r²SCAN run on indium gallium oxide (amorphous, 1 In per 1 Ga), O atom (bonded to 2 In and 2 Ga; 2.85 Å from the defect) at interstitial H (charge -1; as H on metal; nearest metals Ga at 1.5 Å, In at 2.0 Å, In at 2.8 Å, Ga at 3.1 Å and In at 3.5 Å) (remark: not checked against measurements; a learned potential made the glass; usually not the lowest form at this charge; without the cell's charged background, about 0.2 eV higher per unit of positive charge; with the core hole its sign may differ) finished: initial-state O 1s core-level binding energy shift relative to the O average in the defect-free film = 0.18 eV, ΔEB(O 1s, initial state) with respect to the same site in the defect-free cell = 0.23 eV
transition-state theory with Eckart tunneling on PW6B95-D3(BJ)//ωB97X-D3(BJ) run on gas-phase abstraction Cu(P(CH3)3)(acac) + O → Cu(CH3C(O)CHC(CH2)O)(P(CH3)3) + OH, acac: acetylacetonate (remark: not checked against measurements; overstated, as the saddle lies below the reactants; the pair may be trapped as a complex) finished: log10(k∞/cm³ molecule⁻¹ s⁻¹) at 100 °C = -9.2, log10(k∞/cm³ molecule⁻¹ s⁻¹) at 200 °C = -9.2, log10(k∞/cm³ molecule⁻¹ s⁻¹) at 300 °C = -9.5, log10(k∞/cm³ molecule⁻¹ s⁻¹) at 400 °C = -9.8
HSE06 on r2SCAN geometries run on gallium zinc oxide (amorphous, 1 Ga per 1 Zn), O atom (bonded to 1 Ga and 2 Zn; 2.83 Å from the defect) at interstitial H (charge -1; as H on metal; nearest metals Zn at 1.6 Å, Zn at 1.8 Å, Ga at 3.1 Å, Ga at 3.1 Å and Zn at 3.3 Å) (remark: such values missed their lab check; a learned potential made the glass; usually not the lowest form at this charge) finished: ¹⁷O QCC (C_Q) = 4.70 MHz
HSE06 ΔSCF on r2SCAN+rVV10 geometries run on bare GaAs(110), N atom (in C6H18N3Ti; bonded to 2 C and Ti; one of 2 alike) of the adsorbed product of the step Ti(NMe2)4 → Ti(NMe2)3* + NMe2*, coverage 0.74 per nm² (remark: not checked against measurements; the product may have lower forms; less sure, as electrons probably drifted into a level that the hole pulls down) finished: ΔBE(N 1s) vs. N bonded to 2 C and Ti in Ti(NMe2)4(g) = 0.62 eV
PBEsol ΔSCF on r2SCAN+rVV10 geometries run on pristine cobalt (0001) substrate, surface Co atom (bonded to 9 Co, and to B of the adsorbate; level with the adsorbate-free surface's top heavy atom) beside the adsorbed product of the step BH3 → BH2* + H*, adsorbed at a surface density of 1.19 × 10¹⁴ per cm² (remark: its lab check passed, but had no case like this; its calibration, in a metal, may not carry over; the product may have lower forms; about the mean of a spin-split line) finished: Co 2p3/2 core-level binding energy relative to EF (calibrated against one experimental peak) = 778.24 eV
rev-vdW-DF2 run on OH on PF3/Rh(111) at a precoverage of 3.0 PF3/nm², A = 1.01 nm² finished: q_ads (Bader) = -0.44 e, ΔΦ (after minus before adsorption) = -0.28 eV, largest harmonic frequency of the adsorbed species = 3619 1/cm
r2SCAN+rVV10 run on hydroxylated monoclinic HfO2(-111), with 2.3 terminal OH and 2.3 bridging OH per nm², band of the O-H stretch of hydrogen-bonded OH bonded to two Hf (one mode per cell) at the reacting site before the step O-H* + RuCp2 → O-Ru(C5H5)* + CpH, 1.3 nm² cell (remark: such values missed their lab check in r2SCAN+rVV10) finished: ω_harm = 3128 1/cm, harmonic wavenumber ν̃ of the deuterated analogue (D instead of H) = 2282 1/cm
r2SCAN+rVV10 on rev-vdW-DF2 geometries run on pristine (111) facet of Al, ordered monolayer of the carboxylic acid C9H18O2 (R-COOH → RCOO* + ½ H2, R = octyl), molecular coverage 3.63 nm⁻², 1 per periodic cell (remark: not checked against measurements; a thicker slab binds a little more weakly) finished: grafting energy per molecule from the vapour onto the ungrafted surface (favourable when negative) = -2.35 eV
GGA-PBEsol run on a-SiO2 (4.1 OH/nm²), band of the antisymmetric Si-O stretch of O bonded to two Si (one mode per cell) at the reacting site after the step O-H* + SiMe3(NEt2) → O-SiMe2(NEt2)* + CH4, simulation cell of 1.5 nm² (remark: not checked against measurements; one small patch, and a learned potential made the glass; the product may have lower forms; rough, from few k-points) finished: IR intensity per cell summed over both in-plane directions = 280 km/mol
binary-encounter-Bethe (BEB) theory on G0W0 levels//ωB97X-D3(BJ) run on gaseous BCl2(NHtBu), name: (tert-butylamino)dichloroborane (remark: this method missed its lab check) finished: peak total electron-impact ionisation cross-section = 22.2 Å²
r²SCAN run on C-type yttrium sesquioxide, germanium at the yttrium position adjacent to germanium at the yttrium position (Ge_Y–Ge_Y), charge state 0, Y site with 6 O neighbours at 2.25–2.33 Å and Y site with 6 O neighbours at 2.28 Å finished: Bader partial charge q on one oxygen atom lying 3.5 Å from the defect center = -1.43 e, Bader partial charge q on one oxygen atom lying 3.6 Å from the defect center = -1.41 e, Bader partial charge q on one oxygen atom lying 3.8 Å from the defect center = -1.42 e, Bader partial charge q on one oxygen atom lying 4.4 Å from the defect center = -1.42 e, Bader partial charge q on one yttrium atom lying 4.7 Å from the defect center = 2.20 e, Bader partial charge q on one yttrium atom lying 4.9 Å from the defect center = 2.20 e
transition-state theory on RPBE//r2SCAN+rVV10 run on clean InAs(001) β2(2×4), reaction GaCl3(g) → GaCl2* + Cl* (dissociative adsorption; GaCl2 goes to the As atom and Cl to the In atom) at a threefold atom at the trench's edge and the dimer atom that it bears (bare In and bare As), surface supercell of 2.96 nm² (remark: r2SCAN+rVV10 missed its lab check on barriers; a lower path may exist) finished: log10[k(400 °C)/s⁻¹], starting from the adsorbed state = 8.0, log10[k(550 °C)/s⁻¹], starting from the adsorbed state = 8.9, log10[k(700 °C)/s⁻¹], starting from the adsorbed state = 9.5
HSE06 on r2SCAN geometries run on amorphous Ga-Zn oxide (Ga:Zn = 5:1), O atom (bonded to 3 Ga; 2.52 Å from the defect) at an O vacancy (charge +2; the missing O was bonded to 3 Ga; nearest metals Ga at 2.0 Å, Ga at 2.1 Å, Ga at 2.7 Å, Ga at 2.9 Å and Ga at 3.3 Å) (remark: such values missed their lab check; a learned potential made the glass; includes a lasting rearrangement of the glass) finished: ¹⁷O QCC (C_Q) = 5.51 MHz
LC-ωPBE-D3(BJ)/SMD//B3LYP-D4 run on splitting of Si(OH)3–CH3 (a cluster mimicking low-k organosilica) at the Si–C bond by F⁻ in water, 2 additional explicit H₂O, etchant at 1 mol L⁻¹, associative reaction path (remark: this method missed its lab check) finished: Δ‡G at 25 °C (greatest increase from the reactants or any preceding local minimum) = 159.2 kJ mol⁻¹, common logarithm of the transition-state theory (TST) rate per bond per second in 1 molar etchant at 25 °C = -15.1
r2SCAN+rVV10 run on Er-doped polar orthorhombic Hf0.5Zr0.5O2 (Pca2₁) with Er on 6.25% of cation sites and charge-compensating vacancies on 1.56% of O sites, (001) film, -2% biaxial strain, Hf15Zr15Er2O63 SQS cell, homogeneous polarization switching via the tetragonal phase (remark: this method missed its lab check; real films switch at far lower fields) finished: intrinsic coercive field from the maximum slope of the switching path, forward = 10.5 MV/cm, intrinsic Ec from the steepest slope of the path (backward) = 8.0 MV/cm
rev-vdW-DF2 run on a 5-atom Mg cluster on hydroxylated α-Al2O3(0001), with 15.3 bridging OH per nm², lowest form found, unreacted with the surface (remark: the same calculation in r2SCAN+rVV10 missed its lab check; may include a change of the surface itself) finished: dissociation energy for loss of one atom as an isolated adatom = 0.35 eV
GGA-PBEsol run on bare amorphous InGaZnO4, band of the antisymmetric deformation of CH3 bonded to Al (4 modes per cell) at the reacting site before the step AlMe2* → AlMe* + Me* (earlier: AlMe3 monomer dissociates at its bond to Me), simulation cell of 1.2 nm² (remark: not checked against measurements; one small patch, and a learned potential made the glass) finished: IR intensity per cell from the dynamic dipole normal to the surface = 6.2 km/mol
r²SCAN run on gallium mononitride (GaN) in P6_3mc, ordered alloy with Sc substituting for 1 of 4 Ga atoms, wurtzite-type, uncharged Ga3ScN4 cell with P3m1 symmetry, Sc ordered into full (0001) monolayers, shear plane (10-10), shear direction [-12-10], stress-free in all other components (remark: a metastable form, as the cell has a lower one with no load) finished: Cauchy shear stress τ under 21% shear deformation = 13.6 GPa, Cauchy shear stress τ under 23.1% shear deformation = 13.7 GPa, Cauchy shear stress τ under 24.5% shear deformation = 13.7 GPa, Cauchy shear stress τ under 26.2% shear deformation = 13.4 GPa, Cauchy shear stress τ under 28% shear deformation = 13.0 GPa
HSE06 on r2SCAN geometries run on indium zinc oxide (amorphous, 1 In per 1 Zn), O atom (bonded to 2 In and 2 Zn; 3.01 Å from the defect) at interstitial H (charge -1; as H on metal; nearest metals In at 1.8 Å, Zn at 2.6 Å, In at 3.1 Å, Zn at 3.1 Å and Zn at 3.1 Å) (remark: such values missed their lab check; a learned potential made the glass; usually not the lowest form at this charge) finished: ¹⁷O QCC (C_Q) = -2.16 MHz
harmonic transition-state theory on optB88-vdW//rev-vdW-DF2 run on reaction CHC(O)CC(O)O* + O* → CC(O)CC(O)O* + OH* on the Ir(100) surface (remark: the same calculation in rev-vdW-DF2 missed its lab check on barriers; a lower minimum lies just before the saddle) finished: log10 of the forward rate constant in s⁻¹ at 200 °C, per site at unit coverages = 6.2, log10 of the forward rate constant in s⁻¹ at 300 °C, per site at unit coverages = 7.4, log10 of the forward rate constant in s⁻¹ at 400 °C, per site at unit coverages = 8.2
ωB97M-V/C-PCM//B3LYP-D4 run on In-O bond breaking by HF(aq) in In2O3 modeled as an In(OH)2(H2O)-OIn(OH)2(H2O) cluster, with 3 extra explicit water molecules and 1 M etchant, route where the new group first attaches to the metal (remark: this method missed its lab check; the metal has fewer neighbors than in many solids, so may react far more easily than its film; the metal may hold too few waters; ωB97M-V's barriers on metals are below measured ones; forms with a further bridge, which can be much lower, were left out) finished: Δ‡G at 25 °C (greatest increase from the reactants or any preceding local minimum) = 42.5 kJ mol⁻¹, common logarithm of the transition-state theory (TST) rate per bond per second in 1 molar etchant at 25 °C = 5.4
r²SCAN run on a-In–Ga–Zn–O with cation ratio In:Ga:Zn = 1:3:6, O atom (bonded to 1 Ga and 2 Zn; 3.66 Å from the defect) at an O vacancy holding one H (charge -1; as H on metal; the missing O was bonded to 1 Ga and 3 Zn; nearest metals Zn at 1.5 Å, Ga at 1.7 Å, Zn at 2.0 Å, Zn at 2.3 Å and Ga at 3.4 Å) (remark: such values missed their lab check; a learned potential made the glass; metals trap two of the electrons, and in HSE06 such forms are almost never as stable as charge +1) finished: ¹⁷O QCC (C_Q) = 4.38 MHz, quadrupolar asymmetry parameter ηQ = 0.76
HSE run on an N vacancy near the interface of SiO2 on Si3N4 (model 2), 4.9 Å into the amorphous Si3N4 from interface 2, at a site bonded to 3 Si (remark: one site in one model; the glass itself may hold the carrier; not converged with the cell's size; this method missed its lab check; includes rebonding) finished: configuration coordinate displacement ΔQ for the -1/-3 transition = 9.1 amu^½ Å
optB88-vdW//rev-vdW-DF2 run on the reaction Si3H8* → SiH3SiH2SiH2* + H* on Si-terminated tetragonal MoSi2(112) precovered with 4.0 PF3 per nm², 1.24 nm² cell (remark: the same calculation in rev-vdW-DF2 missed its lab check on clean surfaces' barriers; the layer has a lower arrangement that the search missed; the surface itself rearranges; counts from the reactant's rearranged layer; the top may be too high, as its layer is in a higher form than the reactant's; the search may have missed a lower arrangement of the layer) finished: ETS relative to the gas-phase reactant = -0.21 eV, ΔETS relative to the clean surface (gas-phase reference for both) = 0.05 eV